Within LAK on r2SCAN geometries, an O atom (bonded to 2 In, 1 Ga and 1 Zn; 2.58 Å from the defect) at an O vacancy (charge 0; the missing O was bonded to 1 In, 2 Ga and 1 Zn; nearest metals In at 1.6 Å, Zn at 2.0 Å, Ga at 2.3 Å, Ga at 2.5 Å and Ga at 2.8 Å) in am-InGaZnO4 (remark: such values missed their lab check; a learned potential made the glass) is found to have an electric quadrupole coupling constant C_Q of the O-17 nucleus of 4.51 MHz.